DFT results

LiMgZnAlTe4 (space group I-4) / r2SCAN+rVV10 / net moment: 0.00 μB per atom
(10-1)-oriented K6PbMgSc4S12 surface (space group P2/m, #10) / r²SCAN (remark: may be polar) / surface energy: 0.37 J/m²
Ti2FeNi3ZnSn (space group R3m) / r²SCAN / shear modulus: 53 GPa / Young's modulus: 143 GPa
Sb2As2Se3 (space group R-3m, #166) / r2SCAN+D4 / shear modulus: 23 GPa / Young's modulus: 57 GPa